DFT results

- ZrNbW [Imma], on the lattice of ZrVW: LAK density of states within about 0.2 eV of the Fermi level 0.839 states/eV per atom